DFT results

According to r²SCAN, GaAl₂AsSb₂ in #156 (under biaxial strain of -0.75% in the (0001) plane) has an energy relative to the unstrained cell of 1.473 meV/atom and a mean in-plane stress, positive in tension of -1.058 GPa. At the PET-MAD-S 1.6 (machine-learned potential) level, MgTe₃ in #113 (under biaxial strain of -3% in the (001) plane) shows an energy relative to the unstrained cell of 17.60 meV/atom and a mean in-plane stress, positive in tension of -2.579 GPa. According to PET-OMat-S (machine-learned potential), PtNi₄Zn₅ in #12 (uniaxially strained by +3% along [100], zero transverse strain) has an energy relative to the unstrained cell of 7.492 meV/atom and a uniaxial stress, positive in tension of 6.061 GPa. According to GGA-PBE, InGa3AlSb5 in R3m (-1% biaxial strain in the (0001) plane) has an energy relative to the unstrained cell of 2.084 meV/atom and a mean in-plane stress, positive in tension of -1.021 GPa. At the SevenNet-l3i5 (machine-learned potential) level, CoF2 in P42/mnm (-1.6% biaxial strain in the (001) plane) shows an energy relative to the unstrained cell of 2.486 meV/atom and a mean in-plane stress, positive in tension of -2.094 GPa. According to rev-vdW-DF2, ordered InSe₀.₇₅S₀.₂₅ in #156 (shear strain of +6.75% between the [112̄0] and [0001] directions) has an energy relative to the unstrained cell of 2.753 meV/atom and a shear stress of 0.364 GPa. At the WC level, KNaGeAs₂ in #46 (under biaxial strain of -1.5% in the (001) plane, other dimensions fixed) shows an energy relative to the unstrained cell of 2.381 meV/atom and a mean in-plane stress, positive in tension of -0.982 GPa. At the PBE+D3(BJ) level, Al4S3Se3 in P2/m (-1.5% uniaxial strain along [100]) shows an energy relative to the unstrained cell of 1.917 meV/atom and a uniaxial stress, positive in tension of -2.058 GPa. According to CHGNet 0.3.0 (machine-learned potential), trigonal lithium hexafluorozirconate (under biaxial strain of +0.5% in the (0001) plane) has an energy relative to the unstrained cell of 0.159 meV/atom and a mean in-plane stress, positive in tension of 0.399 GPa. At the LDA level, Sn₂OF₂ in #12 (under biaxial strain of -1% in the (001) plane) shows an energy relative to the unstrained cell of 0.539 meV/atom and a mean in-plane stress, positive in tension of -0.594 GPa. According to CHGNet 0.3.0+D3(BJ) (machine-learned potential), In₂Ga₂AlN₅ in #20 (uniaxial strain ∥ [010]: +0.5%) has an energy relative to the unstrained cell of 0.060 meV/atom and a uniaxial stress, positive in tension of 0.367 GPa. At the MACE-MPA-0 (machine-learned potential) level, Ca₂CrO₄ in #139 (under biaxial strain of -1.5% in the (001) plane) shows an energy relative to the unstrained cell of 4.131 meV/atom and a mean in-plane stress, positive in tension of -3.809 GPa. At the SevenNet-0 (machine-learned potential) level, Cu2CoSnS4 in Fmm2 (+2% uniaxial strain along [001]) shows an energy relative to the unstrained cell of 0.845 meV/atom and a uniaxial stress, positive in tension of 0.705 GPa. According to PET-OMAD-S (machine-learned potential), SnGeSi₂O₈ in #1 (under biaxial strain of +2.4% in the (001) plane, other dimensions fixed) has an energy relative to the unstrained cell of 1.789 meV/atom and a mean in-plane stress, positive in tension of 0.758 GPa. According to SevenNet-l3i5 (machine-learned potential), C14 Laves phase TiFe₂ (under biaxial strain of -4.5% in the (0001) plane) has an energy relative to the unstrained cell of 22.42 meV/atom and a mean in-plane stress, positive in tension of -10.98 GPa. According to rigid-ion Morse (force field), BaSrZrTiO₆ in #25 (uniaxial strain ∥ [001]: -0.75%) (remark: doubtful) has an energy relative to the unstrained cell of 0.654 meV/atom and a uniaxial stress, positive in tension of -2.109 GPa. At the r²SCAN level, Mg₂In₂O₅ in #194 (under biaxial strain of -2% in the (112̄0) plane) shows an energy relative to the unstrained cell of 6.012 meV/atom and a mean in-plane stress, positive in tension of -3.431 GPa. At the SevenNet-l3i5 (machine-learned potential) level, Li₂BiAsF₁₂ in #2 (under biaxial strain of +0.8% in the (001) plane) shows an energy relative to the unstrained cell of 0.211 meV/atom and a mean in-plane stress, positive in tension of 0.299 GPa. According to vdW-DF2, Sr₂HfTiO₆ in #87 (under biaxial strain of -1.5% in the (001) plane) has an energy relative to the unstrained cell of 5.440 meV/atom and a mean in-plane stress, positive in tension of -4.301 GPa. At the MEAM (force field) level, MnCoNi₆ in #25 (uniaxial strain ∥ [001]: +1.5%) shows an energy relative to the unstrained cell of 1.776 meV/atom and a uniaxial stress, positive in tension of 3.369 GPa. At the PET-OMAD-S+D3(BJ) (machine-learned potential) level, MgI₂O₆ in #143 (under biaxial strain of +1.6% in the (0001) plane) (remark: doubtful: it relaxed to a cell whose proportions differ from the given one's by over 8%) shows an energy relative to the unstrained cell of 2.486 meV/atom and a mean in-plane stress, positive in tension of 2.094 GPa. At the rigid-ion Morse (force field) level, Sn2GeSiO8 in Cmm2 (-1.5% biaxial strain in the (010) plane) shows an energy relative to the unstrained cell of 8.393 meV/atom and a mean in-plane stress, positive in tension of -8.920 GPa. At the SevenNet-0 (machine-learned potential) level, PbGe₇ in #156 (uniaxially strained by +2% along [0001], zero transverse strain) shows an energy relative to the unstrained cell of 1.902 meV/atom and a uniaxial stress, positive in tension of 1.127 GPa. According to GGA-PBE, MgZnCu in #74 (uniaxially strained by +3.6% along [100], zero transverse strain) (remark: doubtful) has an energy relative to the unstrained cell of 8.885 meV/atom. At the PET-OMat-S (machine-learned potential) level, NiPt in #187 (uniaxially strained by +3.6% along [0001], zero transverse strain) shows an energy relative to the unstrained cell of 16.68 meV/atom and a uniaxial stress, positive in tension of 10.39 GPa. At the MACE-MPA-0 (machine-learned potential) level, ordered Sc₀.₅In₀.₅N in #166 (uniaxial strain ∥ [0001]: -3%) shows an energy relative to the unstrained cell of 8.595 meV/atom and a uniaxial stress, positive in tension of -7.663 GPa. At the PET-MAD-S 1.6+D3(BJ) (machine-learned potential) level, a 2D sheet of gallium telluride (in-plane uniaxial ε = +2%, ⊥ shortest lattice translation) shows an energy relative to the unstrained cell of 2.557 meV/atom and a uniaxial stress, positive in tension of 1.142 N/m. According to MACE-MPA-0 (machine-learned potential), FeZn13 in C2/m (+1% biaxial strain in the (001) plane) has an energy relative to the unstrained cell of 1.043 meV/atom and a mean in-plane stress, positive in tension of 1.131 GPa. At the GGA-PBE level, GaAl₂P₂As in #44 (shear strain of +1.5% between the [001] and [100] directions) shows an energy relative to the unstrained cell of 0.902 meV/atom and a shear stress of 0.880 GPa. According to GGA-PBEsol, BaPbSn2O6 in Amm2 (-0.5% biaxial strain in the (001) plane) has an energy relative to the unstrained cell of 0.650 meV/atom and a mean in-plane stress, positive in tension of -1.508 GPa. According to PET-MAD-S 1.6 (machine-learned potential), příbramite (copper antimony diselenide) (under biaxial strain of -1.2% in the (010) plane) has an energy relative to the unstrained cell of 1.449 meV/atom and a mean in-plane stress, positive in tension of -0.805 GPa. At the PBE+D3(BJ) level, Al3PAs2 in P3m1 (+2.4% biaxial strain in the (0001) plane) shows an energy relative to the unstrained cell of 12.88 meV/atom and a mean in-plane stress, positive in tension of 3.809 GPa.